Crystal, System, Functional, Remark, log10(k_f/s⁻¹) at 100 °C starting from the adsorbed pre-reaction complex, log10(k_f/s⁻¹) at 200 °C starting from the adsorbed pre-reaction complex, log10(k_f/s⁻¹) at 300 °C starting from the adsorbed pre-reaction complex, log10(k_f/s⁻¹) at 400 °C starting from the adsorbed pre-reaction complex
α-cristobalite SiO2(101) at a hydroxyl coverage of 4.9 nm⁻² (one OH per silanol Si), "reaction La-O-H* + SiH(NMe2)3 → La-O-SiH(NMe2)2* + HNMe2 (next cycle's ligand exchange; following O-H* + LaCp3 → O-La(C5H5)2* + CpH and then O-La(C5H5)2* + H2O → O-La(C5H5)(OH)* + CpH and then O-La(C5H5)(OH)* + H2O → O-La(OH)2* + CpH; the grafted La is bonded to two O and two OH of the surface), 1.63 nm² cell", transition-state theory on rev-vdW-DF2//r2SCAN+rVV10, r2SCAN+rVV10 missed its lab check on barriers; a higher saddle may lie on the way; the reference surface relaxed to a lower form; the starting fragment isn't quite the equation's, 5.7, 7.2, 8.1, 8.8